DFT results

Q: What does DFT-r2SCAN give for rhombohedral Hf<sub>2</sub>VCo<sub>3</sub> (space group R-3m)?
A: The Re ε<sub>r</sub> at 633 nm wavelength is 6.4 and the imaginary part of the dielectric constant at a wavelength of 633 nm is 29.

Q: What does DFT-r2SCAN give for tetragonal SrPdSn<sub>2</sub>Si (space group I4mm)?
A: The Re ε<sub>r</sub> at 633 nm wavelength is 7.1 and the imaginary part of the dielectric constant at a wavelength of 633 nm is 19.

Q: What does DFT-r2SCAN give for Tl2F5 (space group C2/c)?
A: The Re ε<sub>r</sub> at 633 nm wavelength is 0.21 and the imaginary part of the dielectric constant at a wavelength of 633 nm is 0.21.

Task: estimate the DFT-r2SCAN result for tetragonal ScRhPdGa (space group I-4m2).
Answer: Re ε<sub>r</sub> at 633 nm wavelength 0.58 and imaginary part of the dielectric constant at a wavelength of 633 nm 18